We ran DFT-HSE06 on interstitial fluorine in amorphous gallium zinc oxide (Ga:Zn = 2:1) (site of a twofold-coordinated fluoride anion at charge -1, F–Ga and F–Zn distances of 1.92 and 2.10 Å respectively, Fermi energy at the conduction band edge, with respect to ½F2) (remark: a learned potential made the glass; not checked against measurements; one site in one model) and found that its formation energy at charge -1 is -3.65 eV.
We ran HISS on C on Si's site near the interface of nitrided SiO2 on 4H-SiC(11-20) (3.7 Å into the 4H-SiC from interface 2, at a site bonded to 4 C, Fermi level at the VBM of 4H-SiC, against graphite and Si) (remark: one site in one model; not checked against measurements) and found that its formation energy of the defect with charge q = +1 is 4.20 eV, its formation energy of the defect with charge q = 0 is 4.43 eV, its formation energy of the defect with charge q = -1 is 8.08 eV and its formation energy of the defect with charge q = -2 is 11.96 eV.
We ran r2SCAN+rVV10//rev-vdW-DF2 on MeCp adsorbed on Ir(111) (remark: the same calculation in rev-vdW-DF2 missed its lab check) and found that its formation energy relative to CH4(g) and H2(g) is 4.54 eV.
We ran RPBE//rev-vdW-DF2 on CHCCHCHCC(ads) on Mo(111) (remark: the same calculation in rev-vdW-DF2 missed its lab check) and found that its formation energy relative to CH4(g) and H2(g) is 6.65 eV.
When PH2(ads) on Rh(211) is calculated with RPBE//rev-vdW-DF2 (remark: the same calculation in rev-vdW-DF2 missed its lab check; some starts fell apart, so it may be short-lived), the formation energy relative to PH3(g) and H2(g) is -1.63 eV.
When SiF3 adsorbed on Si-terminated PtSi(011) (axes b < a < c) is calculated with optB88-vdW//rev-vdW-DF2 (remark: the same calculation in rev-vdW-DF2 missed its lab check), the formation energy relative to HF(g), SiH4(g) and H2(g) is -4.86 eV.
When CHCO(ads) on Cu(111) is calculated with r2SCAN+rVV10//rev-vdW-DF2 (remark: the same calculation in rev-vdW-DF2 missed its lab check), the formation energy relative to CH4(g), H2O(g) and H2(g) is 3.78 eV.
When CH2N adsorbed on the Al/Ni-terminated NiAl(110) surface is calculated with RPBE//rev-vdW-DF2 (remark: the same calculation in rev-vdW-DF2 missed its lab check), the formation energy relative to CH4(g), NH3(g) and H2(g) is 2.02 eV.
When (O2)_i in a-InGaZnO4 (mean of sites neighboring voids, εF at the CBM, chemical potential set by O2 gas) is calculated with DFT-r2SCAN (remark: a learned potential made the glass; not checked against measurements, and a related check on crystals missed; without dispersion), the formation energy at charge 0 is 0.59 eV, the formation energy at charge -1 is 0.01 eV and the formation energy at charge -2 is -0.24 eV.
When C2 on a NiSi(010) surface terminated by both Ni and Si atoms (indexed with b < a < c) is calculated with rev-vdW-DF2 (remark: this method missed its lab check; the surface itself rearranges), the formation energy relative to CH4(g) and H2(g) is 3.64 eV.
When SiHF adsorbed on Ru/Si-terminated CsCl-type RuSi(110) is calculated with rev-vdW-DF2 (remark: this method missed its lab check), the formation energy relative to HF(g), SiH4(g) and H2(g) is -2.05 eV.
We ran HISS on interstitial oxygen in amorphous gallium zinc oxide (Ga:Zn = 1:2) (at a site where it rests at charge 0 as a peroxide ion, with O bonded to Zn at 1.97 Å, Ga at 2.21 Å, Zn at 2.24 Å, and O bonded to Zn at 1.93 Å, Zn at 2.00 Å, Fermi level at the conduction band minimum, against ½O2) (remark: a learned potential made the glass; not checked against measurements, and a related check on crystals missed; one site in one model) and found that its formation energy at charge 0 is 1.01 eV.
We ran DD-PBE0 on interstitial chlorine in amorphous indium zinc oxide (In:Zn = 1:5) (where at net charge -1 it sits as a chloride ion forming 2.38 Å, 2.44 Å and 2.66 Å Cl–Zn bonds, electron chemical potential at the CBM, referred to (1/2)Cl2) (remark: a learned potential made the glass; not checked against measurements; one site in one model; includes a lasting rearrangement of the glass) and found that its formation energy at charge -1 is -0.83 eV.
We ran rev-vdW-DF2 on BBB adsorbed on the Si-terminated CoSi2(111) surface (remark: this method missed its lab check; a pose that displaces a surface atom is lower) and found that its formation energy relative to BH3(g) and H2(g) is -1.13 eV.
When Cu(CF3C(O)CC(CF3)O)(vtms) adsorbed on Al-terminated θ-CuAl2(001) (vtms: vinyltrimethylsilane, SiC5H12) is calculated with RPBE//rev-vdW-DF2 (remark: the same calculation in rev-vdW-DF2 missed its lab check), the formation energy (against Cu(s), CH4(g), SiH4(g), H2O(g), HF(g) and H2(g)) is 14.54 eV.
We ran HISS on interstitial H near the interface of HfO2 on In-terminated InP(001) (0.1 Å into the amorphous HfO2 from interface 2, the lower cation-terminated (001) face of InP against HfO2, bonded to 1 O at charge +1, bonded to 1 O at charge -1, Fermi level at the VBM of InP, against H2 molecules) (remark: one site in one model; includes a wider rearrangement of the stack; the H stays a proton, with its electrons on the stack's own atoms; not checked against measurements) and found that its formation energy of the defect with charge q = -1 is 1.65 eV.